Calculated properties

1. Nb₃TiO₆ [R-3, rhombohedral], ion: Li, by: interstitial, directions: 1: a learned potential (on structures that it relaxed and DFT didn't) MLIP migration barrier of interstitial Li along the lowest-energy path 0.74 eV